{"formula": "ordered In0.5Ga0.5P", "sg": "R-3m, No. 166", "case": "neutral missing In atom, 28-atom cell, from the pure elements", "xc": "MACE-MPA-0 (machine-learned potential)", "defect formation energy [eV]": 1.6}
{"formula": "TeSe5", "sg": "P1, No. 1", "case": "neutral missing Se atom (site 2 of 5), 30-atom cell, Se-rich", "xc": "LDA", "remark": "doubtful: it includes the strain energy of another functional's geometry", "defect formation energy [eV]": 1.4}
{"formula": "ZrPtSi2", "sg": "Pmma, No. 51", "case": "neutral missing Pt atom, 32-atom cell, from the pure elements", "xc": "PET-OMat-S (machine-learned potential)", "defect formation energy [eV]": 2.1}
{"formula": "ordered InGa0.5Al0.5O3", "sg": "P-6m2, No. 187", "case": "neutral Al on the In site, 30-atom cell, from the pure elements", "xc": "LDA", "remark": "doubtful: it includes the strain energy of another functional's geometry", "defect formation energy [eV]": -2.4}
{"formula": "zinc-blende aluminium phosphide", "sg": "F-43m, No. 216", "case": "neutral missing Al atom, 32-atom cell, P-rich", "xc": "GGA-PBE", "defect formation energy [eV]": 3.9}
{"formula": "moissanite-6H (silicon carbide)", "case": "neutral Si on the C site (site 2 of 3), 48-atom cell, C-rich", "xc": "GGA-PBEsol", "defect formation energy [eV]": 5.2}
{"formula": "Ga7Te10", "sg": "R32, No. 155", "case": "neutral missing Te atom (site 1 of 5), 34-atom cell, Te-rich", "xc": "PET-OMat-S (machine-learned potential)", "defect formation energy [eV]": 1.7}
{"formula": "SnSi3O8", "sg": "C2/m", "case": "neutral O vacancy (next to 2 Si and 1 Sn), 48-atom cell, from the pure elements", "xc": "vdW-DF-cx", "remark": "doubtful: it includes the strain energy of another functional's geometry", "defect formation energy [eV]": 4.5}